vdW-DF-cx gives Ag3TeS3 [#11] a N(E) within ~0.4 eV of EF of 0.227 states/eV per atom.
GGA-PBEsol predicts that BaMg2CuIn [Fmm2] (remark: doubtful: the cell's symmetry or starting geometry may have kept it from a lower structure) has a N(E) within ~0.4 eV of EF of 0.739 states/eV per atom.
LDA gives La2FeZnC [#123] a N(E) within ~0.4 eV of EF of 0.727 states/eV per atom.
optB88-vdW gives a neutral vacant P site (site 1 of 2) in La6As2P3Se [#2] (calculated in a cell of 36 atoms) a N(E) within ~0.4 eV of EF of 0.318 states/eV per atom.
GGA-PBEsol gives a neutral Ta-on-Nb antisite (site 1 of 2) in TaNb4C5 [#166] (calculated in a cell of 40 atoms) a N(E) within ~0.4 eV of EF of 0.349 states/eV per atom.
HSE06 gives an Au-on-Ag substitution (next to 9 Ag and 3 Cu) in Ag2Cu5Al5 [#156] (1-in-8 replacement) a N(E) within ~0.4 eV of EF of 0.255 states/eV per atom.
rMS-RPBEl predicts that Ti5Rh3 [#229] has a N(E) within ~0.4 eV of EF of 1.062 states/eV per atom.
HSE06 predicts that a neutral In vacancy (site 2 of 5) in Ag3In5Sn [Cm] (27-atom cell) has a N(E) within ~0.4 eV of EF of 0.368 states/eV per atom.
MS0 gives a neutral vacant Nb site in NbAuAl [#194] (calculated in a cell of 36 atoms) a N(E) within ~0.4 eV of EF of 0.626 states/eV per atom.
r²SCAN+SOC predicts that the Y3GeC (100) surface [#63] (slab thickness = 7.4 Å) has a N(E) within ~0.4 eV of EF of 0.496 states/eV per atom.
r²SCAN predicts that Te substituting for Se (site 1 of 3) in Cr7Se8 [C2/m] (1 in 16) has a N(E) within ~0.4 eV of EF of 0.470 states/eV per atom, a spin polarization near the Fermi level of 9.01 %, a total spin moment per cell of 7.552 μB and a highest spin magnetic moment among all atomic sites of 3.519 μB.
r²SCAN+rVV10 gives a Ga-on-Fe substitution in Hf3FeN [#63] (1-in-6 replacement) a N(E) within ~0.4 eV of EF of 0.548 states/eV per atom.